First-principles data

crystal  space group  system  method  remark  computed VBM–CBM gap [eV]
FeCoPd₄Cu₁₀  C2/m  -  HSE06 hybrid DFT  -  0.00
SnHg₃S₄  P-43m  +2% biaxial strain parallel to (001), zero out-of-plane strain  GW (G₀W₀@r2SCAN)  -  0.99
La₂Pd₂ZnCd  P-3m1  -  r2SCAN meta-GGA  -  0.00
Pb5GeO8  P-1  +2% biaxial strain in the (001) plane  HSE06 hybrid DFT  -  3.20
C₂Cl₄N₃P  Cmcm  -  HSE06+D3(BJ)  -  4.87
NiMnSb2O8  Cmmm  -  PBEsol+DMFT  -  2.00
Al6N2P3As  P3m1  +2% biaxial strain in the (0001) plane, other dimensions held  LAK  doubtful: the gap is so narrow that the bands may be crossed or inverted  0.14
La₃Li₂Sn₂  Immm  (001)-plane biaxial strain: +1.2%  r2SCAN meta-GGA  -  0.00
VIrRhCo  Pmmm  at 2 GPa  r2SCAN+rVV10  -  0.00
cadmium hexafluorozirconate  R-3  -  MS-B86bl  -  6.57
Ti₂Ge  I4/mcm  -  r2SCAN+SOC  -  0.00
SrZn₂InGe  I4mm  fixed SrMg₂InGe cell  DFT (PBEsol)  -  0.00